Al3GaAs2PSb (#6) by BEEF-vdW -> formation energy -0.36 eV per atom
LuYTa2O8 (lutetium yttrium tantalum oxide) (#3) by N12 (remark: doubtful: it includes the strain energy of another functional's geometry) -> formation energy -3.22 eV per atom
Na2BaSrSb2 (P-4m2) by r2SCAN+D3(BJ) -> formation energy -0.98 eV per atom
Mg5CdTe3Se3 (Pmm2) by revTPSS (remark: doubtful: it includes the strain energy of another functional's geometry) -> formation energy -0.98 eV per atom
Na2AcYSe4 (P2/m) by DFT-r2SCAN -> formation energy -1.98 eV per atom
Cs4OBrI (I4mm) by DFT (LDA) (remark: doubtful: it includes the strain energy of another functional's geometry) -> formation energy -1.61 eV per atom
Ru2La2GeSi (#99) by DFT-r2SCAN -> formation energy -0.80 eV per atom
In2AlGaNAs3 (#25) by PET-OMAD-S (machine-learned potential) -> formation energy -0.14 eV per atom
NbAu3 (Pmmn) by DFT-HSE06 -> formation energy -0.05 eV per atom
ordered Cd0.2Zn0.8Te (#44) by PET-OMAD-S (machine-learned potential) -> formation energy -0.39 eV per atom
Ti2TaNbN4 (P3m1) by DFT-PBEsol -> formation energy -1.17 eV per atom
K3InP2 (Ibam) by DFT-r2SCAN -> formation energy -0.53 eV per atom
Mg2Rb2AsSb (#99) by DFT-r2SCAN -> formation energy -0.77 eV per atom
W6AlGe (Pm-3) by DFT-r2SCAN -> formation energy 0.02 eV per atom
ordered Cd0.75Zn0.25S (#160) by DFT-r2SCAN -> formation energy -0.84 eV per atom
Sc2AuCuGe2 (P3m1) by PET-OMAD-S (machine-learned potential) -> formation energy -0.75 eV per atom